First-principles data

Compound; Space group; Case; Method; Remark; Relaxed work of separation (both faces together) [J/m²]
Ir; Fm-3m, no. 225; brittle cleavage along a (111) sheet of Si solutes occupying Ir lattice sites, 3.91 Si atoms/nm² (1 per 4 primitive surface cells), charge-neutral supercell, cleaved between atomic layers 2.22 Å apart; r²SCAN+rVV10 on r²SCAN geometries; not checked against measurements; 5.44